1. orthorhombic CdGaSbSe (Pca21, #29), (010) surface: r2SCAN+rVV10 surface energy γ 0.39 J m-2
2. fcc Sc, (001) surface: DFT (r2SCAN) surface energy γ 1.22 J m-2
3. In8BiAs7 (F-43m), (110) surface: r2SCAN+rVV10 surface energy γ 0.62 J m-2
4. hexagonal Ba3FeN3 (P63/m, #176), (11-22) surface: DFT (r2SCAN) surface energy γ 0.59 J m-2
5. cubic SrGdRh4 (F-43m, #216), (331) surface: DFT (r2SCAN) surface energy γ 1.57 J m-2
6. cubic perovskite BaMoO3 (Pm-3m, #221), (211) surface: DFT-PBEsol surface energy γ 1.41 J m-2
7. orthorhombic PrSc15Mo8O48 (Fmm2, #42), (010) surface: DFT (r2SCAN) surface energy γ 0.84 J m-2
8. monoclinic K3TiS3 (C2/m, #12), (001) surface: DFT (r2SCAN) surface energy γ 0.38 J m-2
9. orthorhombic Ca3Cu4Sn4 (Immm, #71), (112) surface: DFT (r2SCAN) surface energy γ 0.90 J m-2
10. tetragonal Nb5Se4 (I4/m, #87), (310) surface: DFT (r2SCAN) surface energy γ 0.68 J m-2
11. tetragonal Zr2N (P42/mnm, #136), (101) surface: DFT (r2SCAN) surface energy γ 2.31 J m-2
12. rhombohedral B2CS (R3m, #160), (11-20) surface: r2SCAN+rVV10 surface energy γ 0.97 J m-2